clean β-Si₃N₄(101̄0) surface, Br atom (bonded to Si of the surface) of reacted HBr (split into Br (on Si) and H (on N)), coverage 0.76 per nm²
functional: PBEsol ΔSCF on r2SCAN+rVV10 geometries
remark: its lab check passed, but had no case like this; other products may be lower
Br 3d5/2 BE (vs. E_vac of the adsorbate-free surface, one-point calibration to experiment): 75.52 eV

bare monoclinic ZrO2(-111), Br atom (bonded to O and Zr of the surface) of reacted Br2 (split into Br (on Zr) and Br (on O and Zr)), coverage 0.75 per nm²
functional: PBEsol ΔSCF on r2SCAN+rVV10 geometries
remark: its lab check passed, but had no case like this; other products may be lower; less sure, as electrons probably drifted into a level that the hole pulls down
Br 3d5/2 BE (vs. E_vac of the adsorbate-free surface, one-point calibration to experiment): 75.67 eV

NH-terminated TiN(111) (1 ML of NH on the sites of the next N layer), Br atom (no bond to the surface; accepting 3 H bonds from N) of reacted HBr (split into Br (with no bond to the surface) and H (on N)), coverage 1.08 per nm²
functional: RPBE ΔSCF on r2SCAN+rVV10 geometries
remark: its lab check passed, but had no case like this; an idealized termination; other products may be lower
Br 3d5/2 binding energy (referenced to the Fermi level, calibrated to one measured line): 67.58 eV

pristine (010) facet of Pnma NiSi (smallest lattice constant b), Br atom (in Br3Ti; bonded to Ti, and to Ni of the surface; one of 2 alike) of reacted TiBr4 (split into Br3Ti (on Ni and Si) and Br (on Si)), coverage 0.89 per nm²
functional: r2SCAN ΔSCF on r2SCAN+rVV10 geometries
remark: its lab check passed, but had no case like this; the thin slab distorts; the surface is metastable, as it has a lower form; other products may be lower
Br 3d5/2 binding energy (referenced to the Fermi level, calibrated to one measured line): 68.94 eV